DFT results

| Formula | Symmetry | Method | Result |
|---|---|---|---|
| CuMgSe$_{2}$O$_{8}$ | P2$_{1}$/c, No. 14 | r2SCAN | rms displacement at 298 K (Cu, a) 0.112 Å; rms displacement at 298 K (Cu, b) 0.090 Å; rms displacement at 298 K (Cu, c) 0.077 Å; rms displacement at 298 K (Mg, a) 0.087 Å; rms displacement at 298 K (Mg, b) 0.087 Å; rms displacement at 298 K (Mg, c) 0.086 Å |
| GaMnNd$_{3}$S$_{7}$ | P6$_{3}$, No. 173 | r2SCAN | rms displacement at 298 K (Nd, c) 0.097 Å; rms displacement at 298 K (Nd, perpendicular to c) 0.089 Å; rms displacement at 298 K (Mn, c) 0.098 Å; rms displacement at 298 K (Mn, perpendicular to c) 0.103 Å; rms displacement at 298 K (Ga, c) 0.080 Å; rms displacement at 298 K (Ga, perpendicular to c) 0.096 Å |
| NiHf$_{2}$ | I4/mcm, No. 140 | r2SCAN | rms displacement at 298 K (Hf, c) 0.079 Å; rms displacement at 298 K (Hf, perpendicular to c) 0.086 Å; rms displacement at 298 K (Ni, c) 0.081 Å; rms displacement at 298 K (Ni, perpendicular to c) 0.088 Å |
| LiMnO4·3H2O | P63mc | r2SCAN+rVV10 | rms displacement at 298 K (H, c) 0.228 Å; rms displacement at 298 K (H, perpendicular to c) 0.183 Å |
| SeO2 | P42/mbc | r2SCAN+rVV10 | rms displacement at 298 K (Se, c) 0.100 Å; rms displacement at 298 K (Se, perpendicular to c) 0.118 Å; rms displacement at 298 K (O, c) 0.125 Å; rms displacement at 298 K (O, perpendicular to c) 0.143 Å |
| V2Si4O11 | P-1 | r2SCAN+U | rms displacement at 298 K (O, a) 0.092 Å; rms displacement at 298 K (O, b) 0.091 Å; rms displacement at 298 K (O, c) 0.090 Å |
| Sr$_{5}$Ge$_{2}$N$_{6}$ | C2/c, No. 15 | r2SCAN | rms displacement at 298 K (Sr, a) 0.112 Å; rms displacement at 298 K (Sr, b) 0.105 Å; rms displacement at 298 K (Sr, c) 0.103 Å; rms displacement at 298 K (Ge, a) 0.070 Å; rms displacement at 298 K (Ge, b) 0.082 Å; rms displacement at 298 K (Ge, c) 0.071 Å |
| K6CuSi2O8 | P-1 | r2SCAN | rms displacement at 298 K (K, a) 0.142 Å; rms displacement at 298 K (K, b) 0.140 Å; rms displacement at 298 K (K, c) 0.127 Å; rms displacement at 298 K (Cu, a) 0.102 Å; rms displacement at 298 K (Cu, b) 0.097 Å; rms displacement at 298 K (Cu, c) 0.087 Å |